HSE run on K2InNpCl6 (C2/m) finished: calculated direct band gap = 3.71 eV
r²SCAN run on MgTiZn3 (P-1) finished: net spin moment = 0.00 μ_B/atom
r²SCAN run on Sc3NiPt2In3 (P-62m) finished: Bader partial charge averaged over Sc sites = 1.62 e, Bader partial charge averaged over Ni sites = -0.86 e, Bader partial charge averaged over Pt sites = -1.86 e, Bader partial charge averaged over In sites = -0.09 e
r2SCAN+U shifted to the HSE06 gap run on Mn3B7O13Cl (F-43c) finished: direct absorption edge (α = 10 μm⁻¹) = 6.94 eV, optical absorption coefficient for vertical transitions at a wavelength of 589 nm = 0.00 per μm, ideal solar cell efficiency for a 0.5 μm thick absorber with direct absorption only = 0.0 %